Task: estimate the LDA result for O-deficient orthorhombic Pca2_1 Hf0.25Zr0.75O2 with uncompensated vacancies on 3.12% of the O sites (stress-free, one quasi-random Zr24Hf8O62 cell, single domain, axis 1 the long one and 3 along the polarization as counted from fluorite) (remark: not checked against measurements).
Answer: piezoelectric constant d33 -5.2 pm/V, piezoelectric constant d31 -0.2 pm/V, piezoelectric constant d32 -2.3 pm/V, piezoelectric constant d15 -1.9 pm/V, piezoelectric constant d24 8.5 pm/V and piezoelectric constant d33,f of a clamped film (along c) -6.17 pm/V

Q: What does r²SCAN give for cation-deficient wurtzite Zn0.67Mg0.33O with 2.08% of cation sites vacant to compensate Sn on 2.08% of cation sites (stress-free, one quasi-random Zn30Mg16SnO48 cell, single domain) (remark: the same calculation in r2SCAN+rVV10 missed its lab check; uncertain, as one strain is very soft; linear only in small strains; functionals disagree widely)?
A: The piezoelectric constant d33 is 29.4 pm/V.

Q: What does PBEsol give for polar orthorhombic HfO2 (space group 29) with cation-site In at 12.5% and compensating O vacancies on 3.12% of the O sublattice (stress-free, one quasi-random Hf28In4O62 cell, single domain, axis 1 the long one and 3 along the polarization as counted from fluorite) (remark: not checked against measurements)?
A: The piezoelectric constant d33 is -1.9 pm/V, the piezoelectric constant d31 is -2.9 pm/V, the piezoelectric constant d32 is -1.2 pm/V, the piezoelectric constant d15 is -1.8 pm/V, the piezoelectric constant d24 is 7.8 pm/V and the piezoelectric constant d33,f of a clamped film (along c) is -3.18 pm/V.

Task: estimate the HSE06 result for O-substituted wurtzite Al0.83Sc0.17N (anion-site fraction 6.25%) with compensating cation vacancies (cation-site fraction 2.08%) (stress-free, one quasi-random Al39Sc8N45O3 cell, single domain) (remark: the same calculation in r2SCAN+rVV10 missed its lab check).
Answer: piezoelectric constant d33 12.9 pm/V, piezoelectric constant d31 -4.6 pm/V, piezoelectric constant d15 -2.5 pm/V and piezoelectric constant d33,f of a clamped film (along c) 8.62 pm/V

Q: What does r²SCAN+rVV10 give for wurtzite GaN with 25% Zn and 25% Hf on the cation sublattice (stress-free, one quasi-random Ga24Zn12Hf12N48 cell, single domain) (remark: this method missed its lab check)?
A: The piezoelectric constant d33 is 21.4 pm/V, the piezoelectric constant d31 is -7.7 pm/V, the piezoelectric constant d15 is -3.8 pm/V and the piezoelectric constant d33,f of a clamped film (along c) is 12.22 pm/V.

Q: What does r²SCAN+rVV10 give for lutetium-doped wurtzite Al0.75Sc0.25N (2.08% of cation sites) (stress-free, one quasi-random Al35Sc12LuN48 cell, single domain) (remark: this method missed its lab check)?
A: The piezoelectric constant d33 is 15.1 pm/V, the piezoelectric constant d31 is -5.7 pm/V, the piezoelectric constant d15 is -2.7 pm/V and the piezoelectric constant d33,f of a clamped film (along c) is 9.13 pm/V.

Q: What does LDA give for wurtzite ZnO with Li on 8.33% of the cation sites and compensating vacancies on 4.17% of the O sites (stress-free, one quasi-random Zn44Li4O46 cell, single domain) (remark: the same calculation in r2SCAN+rVV10 missed its lab check)?
A: The piezoelectric constant d33 is 13.0 pm/V, the piezoelectric constant d31 is -6.4 pm/V, the piezoelectric constant d15 is -14.8 pm/V and the piezoelectric constant d33,f of a clamped film (along c) is 6.49 pm/V.

Task: estimate the r²SCAN+rVV10 result for wurtzite Al0.67Sc0.33N carrying Mg on the cation sublattice at 2.08% site occupancy and O on the anion sublattice at 2.08% site occupancy (stress-free, one quasi-random Al31Sc16MgN47O cell, single domain) (remark: this method missed its lab check).
Answer: piezoelectric constant d33 26.0 pm/V, piezoelectric constant d31 -9.3 pm/V, piezoelectric constant d15 -2.3 pm/V and piezoelectric constant d33,f of a clamped film (along c) 13.35 pm/V

Task: estimate the HSE06 result for wurtzite GaN with Li on 4.17% of the cation sites and Zr on 8.33% of the cation sites (stress-free, one quasi-random Ga42Zr4Li2N48 cell, single domain) (remark: the same calculation in r2SCAN+rVV10 missed its lab check).
Answer: piezoelectric constant d33 4.5 pm/V, piezoelectric constant d31 -2.0 pm/V, piezoelectric constant d15 -3.2 pm/V and piezoelectric constant d33,f of a clamped film (along c) 3.22 pm/V

Task: estimate the r²SCAN+rVV10 result for polar orthorhombic (Pca21) Hf0.5Zr0.5O2 with Y on 6.25% of the cation sites, Gd on 6.25% of the cation sites and compensating vacancies on 3.12% of the O sites (stress-free, one quasi-random Hf14Zr14Y2Gd2O62 cell, single domain, axis 1 the long one and 3 along the polarization as counted from fluorite) (remark: not checked against measurements).
Answer: piezoelectric constant d33 -1.4 pm/V, piezoelectric constant d31 2.3 pm/V, piezoelectric constant d32 -3.6 pm/V, piezoelectric constant d15 3.6 pm/V, piezoelectric constant d24 9.7 pm/V and piezoelectric constant d33,f of a clamped film (along c) -1.94 pm/V

Task: estimate the r²SCAN result for polar orthorhombic Hf0.5Zr0.5O2 (No. 29) with 6.25% of the anions replaced by N and 3.12% of the O sites vacant to balance charge (stress-free, one quasi-random Hf16Zr16O58N4 cell, single domain, axis 1 the long one and 3 along the polarization as counted from fluorite) (remark: not checked against measurements; functionals disagree widely).
Answer: piezoelectric constant d33 0.4 pm/V and piezoelectric constant d33,f of a clamped film (along c) -0.63 pm/V

Q: What does HSE06 give for cation-deficient wurtzite Al0.67Sc0.33N with 6.25% of cation sites vacant to compensate Si on 18.8% of cation sites (stress-free, one quasi-random Al20Sc16Si9N48 cell, single domain) (remark: the same calculation in r2SCAN+rVV10 missed its lab check)?
A: The piezoelectric constant d33 is 23.9 pm/V, the piezoelectric constant d31 is -8.0 pm/V, the piezoelectric constant d15 is -1.7 pm/V and the piezoelectric constant d33,f of a clamped film (along c) is 13.85 pm/V.

Task: estimate the LDA result for wurtzite AlN carrying Zn on the cation sublattice at 2.08% site occupancy and O on the anion sublattice at 2.08% site occupancy (stress-free, one quasi-random Al47ZnN47O cell, single domain) (remark: the same calculation in r2SCAN+rVV10 missed its lab check).
Answer: piezoelectric constant d33 5.9 pm/V, piezoelectric constant d31 -2.5 pm/V, piezoelectric constant d15 -3.2 pm/V and piezoelectric constant d33,f of a clamped film (along c) 4.44 pm/V

Task: estimate the PBEsol result for wurtzite AlN alloyed with In at 25% of cation sites, where In-containing and In-free basal cation planes alternate (stress-free, Al36In12N48 cell, single domain) (remark: the same calculation in r2SCAN+rVV10 missed its lab check).
Answer: piezoelectric constant d33 5.1 pm/V, piezoelectric constant d31 -2.5 pm/V, piezoelectric constant d15 -4.7 pm/V and piezoelectric constant d33,f of a clamped film (along c) 3.59 pm/V

Q: What does r²SCAN give for wurtzite AlN with Be on 6.25% of the cation sites and compensating vacancies on 2.08% of the N sites (stress-free, one quasi-random Al45Be3N47 cell, single domain) (remark: the same calculation in r2SCAN+rVV10 missed its lab check)?
A: The piezoelectric constant d33 is 5.3 pm/V, the piezoelectric constant d31 is -2.1 pm/V, the piezoelectric constant d15 is -2.2 pm/V and the piezoelectric constant d33,f of a clamped film (along c) is 4.14 pm/V.

Task: estimate the r²SCAN result for wurtzite Al0.67Sc0.33N with P on 8.33% of the anion sites (stress-free, one quasi-random Al32Sc16P4N44 cell, single domain) (remark: the same calculation in r2SCAN+rVV10 missed its lab check).
Answer: piezoelectric constant d33 11.4 pm/V, piezoelectric constant d31 -4.3 pm/V, piezoelectric constant d15 -2.4 pm/V and piezoelectric constant d33,f of a clamped film (along c) 7.45 pm/V

Task: estimate the HSE06 result for wurtzite AlN carrying Si on the cation sublattice at 8.33% site occupancy and C on the anion sublattice at 8.33% site occupancy (stress-free, one quasi-random Al44Si4C4N44 cell, single domain) (remark: the same calculation in r2SCAN+rVV10 missed its lab check).
Answer: piezoelectric constant d33 5.3 pm/V, piezoelectric constant d31 -2.1 pm/V, piezoelectric constant d15 -2.4 pm/V and piezoelectric constant d33,f of a clamped film (along c) 4.12 pm/V

Task: estimate the r²SCAN result for polar orthorhombic (Pca21) ZrO2 with Ca on 3.12% of the cation sites and Nb on 6.25% of the cation sites (stress-free, one quasi-random Zr29Nb2CaO64 cell, single domain, axis 1 the long one and 3 along the polarization as counted from fluorite) (remark: not checked against measurements).
Answer: piezoelectric constant d33 -1.8 pm/V, piezoelectric constant d31 -5.0 pm/V, piezoelectric constant d32 -3.1 pm/V, piezoelectric constant d15 -3.9 pm/V, piezoelectric constant d24 9.7 pm/V and piezoelectric constant d33,f of a clamped film (along c) -4.06 pm/V

Q: What does r²SCAN+rVV10 give for polar orthorhombic (Pca21) HfO2 with Ce on 25% of the cation sites (stress-free, one quasi-random Hf24Ce8O64 cell, single domain, axis 1 the long one and 3 along the polarization as counted from fluorite) (remark: not checked against measurements)?
A: The piezoelectric constant d33 is -2.9 pm/V, the piezoelectric constant d31 is -0.9 pm/V, the piezoelectric constant d32 is -1.6 pm/V, the piezoelectric constant d15 is -1.1 pm/V, the piezoelectric constant d24 is 8.2 pm/V and the piezoelectric constant d33,f of a clamped film (along c) is -3.85 pm/V.

Task: estimate the r²SCAN result for wurtzite AlN with Y on 8.33% of the cation sites, with the dopants confined to every second basal plane (stress-free, Al44Y4N48 cell, single domain) (remark: the same calculation in r2SCAN+rVV10 missed its lab check).
Answer: piezoelectric constant d33 6.2 pm/V, piezoelectric constant d31 -2.6 pm/V, piezoelectric constant d15 -3.3 pm/V and piezoelectric constant d33,f of a clamped film (along c) 4.54 pm/V

Task: estimate the HSE06 result for wurtzite Al0.67Sc0.33N with B on 4.17% of the cation sites (stress-free, one quasi-random Al30Sc16B2N48 cell, single domain) (remark: the same calculation in r2SCAN+rVV10 missed its lab check).
Answer: piezoelectric constant d33 26.0 pm/V, piezoelectric constant d31 -9.4 pm/V, piezoelectric constant d15 -2.1 pm/V and piezoelectric constant d33,f of a clamped film (along c) 13.89 pm/V

Q: What does PBEsol give for wurtzite ZnO with Li on 4.17% of the cation sites and Ga on 4.17% of the cation sites (stress-free, one quasi-random Zn44Li2Ga2O48 cell, single domain) (remark: the same calculation in r2SCAN+rVV10 missed its lab check)?
A: The piezoelectric constant d33 is 11.8 pm/V, the piezoelectric constant d31 is -5.9 pm/V, the piezoelectric constant d15 is -13.3 pm/V and the piezoelectric constant d33,f of a clamped film (along c) is 5.95 pm/V.

Q: What does PBEsol give for scandium-doped wurtzite AlN (29.2% of cation sites) (stress-free, one quasi-random Al34Sc14N48 cell, single domain)?
A: The piezoelectric constant d33 is 21.5 pm/V, the piezoelectric constant d31 is -7.9 pm/V, the piezoelectric constant d15 is -2.8 pm/V and the piezoelectric constant d33,f of a clamped film (along c) is 11.66 pm/V.

Task: estimate the LDA result for yttrium-doped wurtzite Al0.75Sc0.25N (4.17% of cation sites) (stress-free, one quasi-random Al34Sc12Y2N48 cell, single domain) (remark: the same calculation in r2SCAN+rVV10 missed its lab check).
Answer: piezoelectric constant d33 20.7 pm/V, piezoelectric constant d31 -7.7 pm/V, piezoelectric constant d15 -3.3 pm/V and piezoelectric constant d33,f of a clamped film (along c) 11.24 pm/V